Calculated properties

cubic yttrium sesquioxide (Ia-3, no. 206), Cu_Y center, on the Y site with 6 O neighbours at a mean 2.28 Å, net spin 2 μB at charge 0 and 1 μB at charge -1, in a metastable form at charge 0 | HSE06 hybrid DFT (remark: the carrier changes its orbital on the way; the host also self-traps holes; from an extrapolated curve; such barriers missed their lab check, and real ones can be far lower) | classical capture barrier from the configuration-coordinate curves (hole capture at charge -1): 0.01 eV
HfO2 (Pca21), Zr on Hf's site, net spin 0 μB at charge 0 and 1 μB at charge -1 | r2SCAN meta-GGA (remark: from an extrapolated curve; such barriers missed their lab check, and real ones can be far lower) | classical capture barrier from the configuration-coordinate curves (electron capture at charge 0): 0.11 eV | Marcus capture barrier (electron capture at charge 0): 0.13 eV
magnesium monoxide (Fm-3m, no. 225), Hg_Mg center, net spin 1 μB at charge -1 and 0 μB at charge -2 | HISS (remark: such barriers missed their lab check, and real ones can be far lower) | classical capture barrier from the configuration-coordinate curves (electron capture at charge -1): 0.00 eV | Marcus capture barrier (electron capture at charge -1): 0.00 eV
rutile titanium(IV) oxide (P4₂/mnm, no. 136), Ni_Ti center, net spin 2 μB at charge +2 and 1 μB at charge +1 | DD-r²SCAN (remark: the same atoms are lower as another defect; the spin is unsure; one charge is never the lowest (negative U); depends on the cell's size; the host also self-traps holes; from an extrapolated curve; such barriers missed their lab check, and real ones can be far lower) | classical capture barrier from the configuration-coordinate curves (hole capture at charge +1): 0.09 eV | Marcus capture barrier (hole capture at charge +1): 0.08 eV
wurtzite aluminium nitride (P6₃mc, no. 186), P_Al center, net spin 0 μB at charge +2 and 1 μB at charge +1 | HSE06 hybrid DFT (remark: one charge is never the lowest (negative U); from an extrapolated curve; such barriers missed their lab check, and real ones can be far lower) | classical capture barrier from the configuration-coordinate curves (electron capture at charge +2): 0.08 eV | Marcus capture barrier (electron capture at charge +2): 0.11 eV | Marcus capture barrier (hole capture at charge +1): 1.31 eV
indium gallium zinc oxide (P2/m, no. 10), (Sn_Ga–Zn_Ga) defect complex, with its cations ordered, net spin 1 μB at charge +1 and 0 μB at charge 0 | HSE06 hybrid DFT (remark: such barriers missed their lab check, and real ones can be far lower) | classical capture barrier from the configuration-coordinate curves (electron capture at charge +1): 0.54 eV
cubic scandium sesquioxide, N_O center, net spin 1 μB at charge 0 and 0 μB at charge -1 | HSE06 hybrid DFT (remark: from an extrapolated curve; such barriers missed their lab check, and real ones can be far lower) | classical capture barrier from the configuration-coordinate curves (hole capture at charge -1): 0.31 eV
wurtzite zinc monoxide (P6₃mc, no. 186), P_O center, net spin 1 μB at charge +2 and 0 μB at charge +1 | HISS (remark: one charge is never the lowest (negative U); from an extrapolated curve; such barriers missed their lab check, and real ones can be far lower) | classical capture barrier from the configuration-coordinate curves (hole capture at charge +1): 0.15 eV